DFT results

The reaction Co(C5H5)(CO)* + H2 → CoH(C5H5)(CO)* + H* (with that H on an atom that held the fragment) on amorphous Si3N4 with 4.3 NH2 and 4.3 NH per nm², carrying the product of CoCp(CO)2 → Co(C5H5)(CO)* + CO (1.16 nm² cell, gas at 10 Pa) was studied in transition-state theory on HSE06-D3(BJ)//r2SCAN+rVV10 (remark: not checked against measurements; a spin crossing wasn't calculated; from a constrained structure, not a true saddle; its edge-sharing tetrahedra may be unusually reactive; its electronic state is in doubt; one patch of a glass that a learned potential made; the precursor's own reaction is doubtful; the slab has a lower form; with estimated vibrations), where its log10 of the rate constant of the reaction from the adsorbed state in s⁻¹ (250 °C) equals 11.4.

The reaction MoO2Cl2 → MoO2Cl* + Cl* on HfO2 (amorphous, 6.7 surface F per nm²) (1.19 nm² cell) was studied in rev-vdW-DF2//r2SCAN+rVV10 (remark: r2SCAN+rVV10 missed its lab check on barriers; one patch of a glass that a learned potential made; the slab has a lower form), where its transition-state energy (relative to the separated reactants) equals 0.16 eV.